Simulation summary

crystal	system	method	remark	initial-state contribution to the O 1s binding energy shift from the average over O atoms in the defect-free film [eV]	ΔEB(O 1s, initial state) with respect to the same site in the defect-free cell [eV]
amorphous gallium-zinc oxide (1:5 Ga:Zn)	O atom (bonded to 2 Ga and 2 Zn; to 2 Ga and 1 Zn without the defect; 3.94 Å from the defect) at an O vacancy with one H 2.8 Å away (charge -1; as H on metal; the missing O was bonded to 1 Ga and 2 Zn; the metals nearest to the vacant site are Zn at 1.5 Å, Ga at 1.6 Å, Zn at 1.9 Å, Zn at 3.2 Å and Zn at 3.5 Å)	r2SCAN	not checked against measurements; a learned potential made the glass; metals trap two of the electrons, and in HSE06 such forms are almost never as stable as charge +1; without the cell's charged background, about 0.2 eV higher per unit of positive charge; with the core hole its sign may differ	0.20	0.38
amorphous Ga2O3	O atom (bonded to 3 Ga; 2.73 Å from the defect) at an O vacancy (charge 0; the missing O was bonded to 3 Ga; nearest metals Ga at 1.6 Å, Ga at 1.6 Å, Ga at 2.7 Å, Ga at 3.1 Å and Ga at 3.6 Å)	r2SCAN	not checked against measurements; a learned potential made the glass; with the core hole its sign may differ	-0.50	-0.26
amorphous indium-zinc oxide (1:2 In:Zn)	O atom (bonded to 4 Zn; 3.41 Å from the defect) at interstitial H (charge -1; as H on metal; nearest metals Zn at 1.6 Å, Zn at 1.9 Å, In at 2.2 Å, Zn at 3.0 Å and In at 3.4 Å)	r2SCAN	not checked against measurements; a learned potential made the glass; usually not the lowest form at this charge; without the cell's charged background, about 0.2 eV higher per unit of positive charge; with the core hole its sign may differ	0.12	0.11
amorphous indium gallium zinc oxide with an atomic ratio of In:Ga:Zn = 3:2:1	O atom (bonded to 2 Ga and 1 Zn; 2.64 Å from the defect) at an O vacancy holding one H (charge -1; as H on metal; the missing O was bonded to 1 In, 1 Ga and 2 Zn; nearest metals Ga at 1.8 Å, Zn at 1.8 Å, In at 2.4 Å, Zn at 2.4 Å and Ga at 2.6 Å)	r2SCAN	not checked against measurements; a learned potential made the glass; it may ionize in a larger cell; metals trap two of the electrons, and in HSE06 such forms are almost never as stable as charge +1; without the cell's charged background, about 0.2 eV higher per unit of positive charge; with the core hole its sign may differ	-0.26	-0.32